Within HSE06 hybrid DFT, tetragonal CuMnSe$_2$ [P-4m2, No. 115] is found to have a computed band gap of 0.00 eV. rhombohedral K$_4$UNp$_3$S$_8$ [R-3m, No. 166] was studied in r2SCAN+rVV10, where its magnetisation equals 0.41 T and its spin polarisation at Fermi level equals 100 %. Within r2SCAN meta-GGA, Mg2NiRhSb2 [Ibam] is found to have a wavelength (dip in reflectance) of 500 nm and a reflectance (dip in reflectance) of 31 %. Within r2SCAN meta-GGA, orthorhombic Zr$_4$V$_3$WFe$_4$ [Amm2, No. 38] is found to have a plasma frequency of 1.92 eV, a rms Fermi velocity of 1.79 ×10⁵ m/s, a resistivity times mean free path of 25.9 ×10⁻¹⁶ Ω m², a lowest plasma frequency of 0.83 eV, a highest plasma frequency of 2.57 eV and a resistivity times mean free path along best axis of 16.1 ×10⁻¹⁶ Ω m². orthorhombic Mg$_2$Au$_2$Zn [Immm, No. 71] was studied in r2SCAN meta-GGA, where its mean Bader basin volume (Mg) equals 6.6 Å³, its mean Bader basin volume (Au) equals 31.2 Å³ and its mean Bader basin volume (Zn) equals 16.8 Å³. Pb2Cu2Cl7 [C2/m] was studied in r2SCAN+U+rVV10, where its mean Bader charge (Pb) equals 1.36 e, its mean Bader charge (Cu) equals 0.85 e and its mean Bader charge (Cl) equals -0.63 e. Cs2Mn3Cl8 [C2/m] was studied in r2SCAN+U+rVV10 shifted to the HSE06 gap, where its onset of direct absorption at 1 per μm equals 5.51 eV, its computed onset above band gap equals 0.65 eV, its onset of direct absorption at 10 per μm equals 6.46 eV, its direct absorption at 589 nm equals 0.00 per μm and its efficiency of an ideal solar cell 0.5 μm thick by direct absorption equals 0.0 %. Within r2SCAN meta-GGA, monoclinic Ba$_3$Zn$_2$Si$_4$ [C2/m, No. 12] is found to have a reflectance (450 nm) of 39 %, a reflectance (550 nm) of 39 %, a reflectance (633 nm) of 39 % and a reflectance (650 nm) of 39 %. Within r2SCAN+SOC, triclinic C$_{16}$H$_{13}$N$_3$S [P-1, No. 2] is found to have a valence spin splitting of 0.00 meV, a valence spin splitting coefficient α of 0.00 eV Å, a conduction spin splitting of 0.00 meV and a conduction spin splitting coefficient α of 0.00 eV Å. tetragonal La$_2$PdPt$_3$Al$_4$ [P-4m2, No. 115] was studied in r2SCAN meta-GGA, where its states at the Fermi level equals 0.72 per eV per atom. Within r2SCAN meta-GGA, hexagonal HfFeAl [P-62m, No. 189] is found to have a magnetisation of 0.070 T and a spin polarisation at Fermi level of -5 %. monoclinic SnTe$_2$Se$_6$ [C2/m, No. 12] was studied in r2SCAN+rVV10, where its mean electron effective mass equals 0.25 electron masses. monoclinic Sr$_3$Pt$_3$Ga$_8$ [C2/m, No. 12] was studied in r2SCAN meta-GGA, where its unscreened plasma energy of free electrons equals 3.47 eV, its least unscreened plasma energy over polarisations equals 2.31 eV, its lowest plasmon equals 13.37 eV, its plasmonic quality −ε1/ε2 at 633 nm equals 0.19, its sunlight absorbed by an opaque piece equals 38 % and its daylight through a 10 nm film equals 21 %. Within r2SCAN meta-GGA, tetragonal Nb$_6$VRu [I4/mmm, No. 139] is found to have an electrons per atom (filled shells, Nb 4d) of 4.2, a band centre from the Fermi level (filled shells, Nb 4d) of -1.94 eV, an electrons per atom (filled shells, V 3d) of 3.9, a band centre from the Fermi level (filled shells, V 3d) of -1.29 eV, an electrons per atom (filled shells, Ru 4d) of 7.2 and a band centre from the Fermi level (filled shells, Ru 4d) of -2.89 eV. Within r2SCAN meta-GGA, orthorhombic BaAg$_{10}$In$_2$ [Fmmm, No. 69] is found to have a field gradient Vzz (Ba) of 2.05 ×10²¹ V/m², a field gradient's asymmetry (Ba) of 0.52, a quadrupole coupling size (Ba) of 11.7 MHz, a highest NQR line (Ba) of 6.11 MHz, a field gradient Vzz (In) of -3.79 ×10²¹ V/m² and a field gradient's asymmetry (In) of 0.80. tetragonal ThAl$_4$C$_4$ [I4/m, No. 87] was studied in r2SCAN meta-GGA, where its distance to the next valence band equals 0.00 eV.